Task: estimate the r²SCAN+rVV10 result for free-standing BiOCl monolayer with N at the O site (remark: not checked against measurements).
Answer: formation energy when neutral (from N2 gas and O2 gas) 4.99 eV

Task: estimate the ωB97M-V//PBE0-D3(BJ) result for gaseous CrO.
Answer: ground-state spin multiplicity 5

Q: What does PBEsol give for Ta(110) with Ni in a quarter of its top layer (remark: the added element's arrangement is assumed)?
A: The work function is 4.5 eV.

Task: estimate the LAK result for tetragonal hafnium vanadium silicide HfVSi [No. 129] (r2SCAN structure).
Answer: mean Fermi velocity 5.19 ×10⁵ m/s

Task: estimate the r²SCAN-D4/SMD//B3LYP-D4 result for the attack of HF(aq) that breaks the Si–N bond of Si(OH)$_3$-NHSiF$_3$ (a cluster representing silicon nitride) (3 further explicit waters, etchant at 1 mol/L, associative path) (remark: this method missed its lab check; the change with temperature is unreliable; ωB97M-V's Si-N barriers are far below those from measured etch rates).
Answer: log10 of the Eyring rate per bond in s⁻¹ (80 °C, 1 mol/L of etchant) 3.9

Task: estimate the ωB97M-V//ωB97X-D3(BJ) result for H⁺ fragment ion production via e⁻ + CH$_2$FCHF$_2$ → CHF$_2$CHF + H⁺ + 2e⁻ in the gas phase (parent molecule: 1,1,2-trifluoroethane).
Answer: thermochemical threshold energy at 0 K 17.72 eV

Task: estimate the r²SCAN+rVV10 result for the reaction N-H* + Mo(NMe2)4 → N-Mo(NMe2)3* + HNMe2 (Mo(NMe2)4 = tetrakis(dimethylamido)molybdenum) on β-Si$_3$N$_4$(0001) slab carrying 6.0 OH and 6.0 NH surface groups per nm² (1.50 nm² cell) (remark: an unconfirmed saddle; its electronic state is in doubt; the slab has a lower form).
Answer: lower bound on the transition state's imaginary frequency 38 cm-1

Task: estimate the LDA on r²SCAN+rVV10 geometries result for Y substituting for Hf paired with an O vacancy at the 180° domain wall on (100) in polar orthorhombic (Pca2₁) Hf$_{0.5}$Zr$_{0.5}$O$_2$ (with the tetragonal pattern reversed and the polar layers in register, cations ordered in planes that alternate along c, charge +1, defect at (0, 0, 0) and (-0.25, -0.25, 0.25) of the non-polar parent's cell, 3-fold O site, one defect per 51 Å² of wall) (remark: not checked against measurements; the wall doesn't stay at some places; the wall slides freely from some places; the wall is held partway through a step, so it depends on the defects' spacing; uncorrected for its images' field, which can attract the wall).
Answer: binding energy to the wall (positive if they attract) 0.991 eV